Computed values

Crystal & System & Method & Remark & Result \\
\hline
reaction Ni(iPr-dad)2* → Ni(CH3CH(CH3)NCHCHNC(CH3)CH3)(iPr-dad)* + H* on Ni/Si-terminated NiSi(111) precovered with 1.3 N(CH3)2 per nm² & 1.54 nm² cell, iPr-dad: 1,4-diisopropyl-1,4-diazabutadiene & rev-vdW-DF2 & this method missed its lab check on clean surfaces' barriers; any barrier to entering the layer is left out & transition-state energy relative to the gas-phase reactant -0.79 eV \\
clean Pt(111) & ordered monolayer of the alkyne C14H26 (R-C≡CH → RCC* + ½ H2, R = dodecyl), 4.28 molecules per nm², 2 per cell & rev-vdW-DF2 & this kind of calculation missed its lab check; such tilts were far too large & average inclination of the tails to the substrate normal 40.5 deg \\
F-decorated O vacancy near the interface of amorphous La$_2$O$_3$ on amorphous SiO$_2$ & 0.5 Å into the amorphous La2O3 from interface 1 & hybrid DFT (HSE06) & one site in one model & net spin polarization N↑ − N↓ in charge state 0 1 Bohr magnetons; shortest bond length of the F atom, to La, charge state 0 2.393 angstrom; IAO charge of the F atom, charge state 0 -0.49 e; highest Hirshfeld atomic spin density, on Si, q = 0 0.54 Bohr magnetons \\
a-GeSe & reaction Ge-Ge + H2O → Ge-OH + H-Ge of one molecule with one Ge-Ge bond, at one 2.5 Å bond picked as typical, with the attacked Ge bonded to 2 Se and 2 Ge, and the leaving Ge to 2 Se and 2 Ge at angles of 92°, 99° and 144° to the bond, at the transition state & r2SCAN+rVV10 & a learned potential made the glass & magnitude of the imaginary frequency with all other glass atoms fixed 910 cm-1; distance d between the Ge at the site of attack and the leaving Ge 3.60 angstrom; r(Ge_attacked–O_molecule) 1.87 angstrom; interatomic distance between the reacting molecule's O and the migrating H 1.35 angstrom; interatomic distance between the departing Ge and the migrating H 1.65 angstrom \\
α-cristobalite SiO$_2$(101) slab bearing 4.9 single silanols (≡Si-OH) per square nanometer of surface & band of the C-C stretch of CH bonded to two C and Ru (mixed with the bend of CH bonded to two C and Ru; scissor of CH2 bonded to C and Ru; one mode per cell) at the reacting site after the step O-H* + Ru(EtCp)(dmpd) → O-Ru(dmpd)* + EtCpH (dmpd = 2,4-dimethylpentadienyl), 1.6 nm² cell & DFT-PBEsol & the product may have lower forms & ⟨d⟩ of the stretching bonds 1.432 angstrom \\
zinc-blende GaAs & pair made of Cu on the Ga site and S on the As site (CuGa–SAs), charge -1, atom: S with 1 Cu at 2.35 Å and 3 Ga at 2.42 Å, part of the defect & HSE06 ΔSCF on r2SCAN geometries & such values missed their lab check, which had only other elements; one k-point can split like atoms by about 0.3 eV & S 2p BE shift referenced to the sulfur-on-arsenic defect with charge +1 -0.66 eV \\
a-HfO$_2$-coated MoS$_2$ monolayer & O atom (bonded to 4 Hf at 2.06 to 2.44 Å; 4.2 Å from the defect's centre; 4.0 Å into the amorphous HfO2 from the other interface) at an O vacancy (charge +2; 6.1 Å into the amorphous HfO2 from the interface) in a stack & HSE06 ΔSCF on HSE06+D3(BJ) geometries & atoms' shifts narrowly missed their lab check; one small model of the interface; includes a wider rearrangement of the stack & defect-induced shift in the O 1s binding energy of the same atom 0.89 eV \\
zinc-blende GaP & Ru on the Ga site (RuGa), charge -1, spin 1, about C3v symmetry, nucleus: Ga with 4 P at 2.37 to 2.38 Å, 3.73 Å from the atom with the most spin, mean of 3 alike & r2SCAN on HSE06 geometries & the ground state is unsure & site spin magnetisation (Voronoi-cell integration) 0.001 electrons \\
amorphous Ga-Zn-O with Ga:Zn = 5:1 & Ga atom (with a share of the trapped electrons; neighbours O at 1.86, 1.88 and 1.90 Å; nearest metal Ga at 2.43 Å; 1.55 Å from the defect) at an O vacancy holding one H (charge -1; as H on metal; the missing O was bonded to 3 Ga; nearest metals Ga at 1.5 Å, Ga at 1.5 Å, Ga at 1.8 Å, Ga at 3.3 Å and Ga at 3.5 Å) & HSE06 ΔSCF on r2SCAN geometries & not checked against measurements; a learned potential made the glass; metals trap two of the electrons; without the cell's charged background, about 0.2 eV higher per unit of positive charge & gallium 2p core-level binding energy minus its mean value in the film without defects -0.32 eV \\
single sulfur adatom on a bare GaN(10$\bar{1}$0) surface & - & transition-state theory on r2SCAN+rVV10 & this method missed its lab check on barriers; the search for paths was incomplete; the program warned about an electronic state; assumes that the spin changes freely along the path & adatom hop rate per path along the second-easiest diffusion direction at 25 °C 9.9e-11 s⁻¹; adatom hop rate per path along the second-easiest diffusion direction at 100 °C 4.9e-06 s⁻¹; adatom hop rate per path along the second-easiest diffusion direction at 250 °C 1.1 s⁻¹; adatom hop rate per path along the second-easiest diffusion direction at 400 °C 1100 s⁻¹ \\
β-Si$_3$N$_4$ & pair made of C on the Si site and Mg on the Si site (CSi–MgSi), charge -1, spin 1/2, about C1 symmetry, nucleus: Si with 4 N at 1.70 to 1.75 Å, 1.7 Å from the atom with the most spin & PBEsol on HSE06 geometries & the isotropic part lacks core polarization & ²⁹Si Fermi contact term 20.4 MHz; axial component b of the ²⁹Si hyperfine tensor (A∥ = a + 2b) -1.08 MHz \\
a-InGaZnO (In:Ga:Zn = 3:2:1) & O atom (bonded to 2 Ga and 1 Zn; 2.82 Å from the defect) at interstitial H (charge +1; as a hydroxyl; nearest metals Ga at 2.5 Å, In at 2.6 Å, In at 2.8 Å, In at 3.1 Å and In at 3.3 Å) & DFT (r2SCAN) & such values missed their lab check; a learned potential made the glass & C_Q(¹⁷O) 5.67 MHz; electric field gradient asymmetry parameter 0.33 \\